compound & space group & functional & remark & result \\
\hline
Mn2Sc2O7 & Fd-3m & r2SCAN & with a gain too small to trust & spin rotation per unit length along the spiral propagation direction 167 ° per nm; modulation period of the spiral spin structure 22 Å; angular deviation δθ from collinearity for the nearest twisted spin pair in the magnetic spiral 40 ° \\
Co4Ni & R-3m & r2SCAN & - & volume 10.7 A^3/atom \\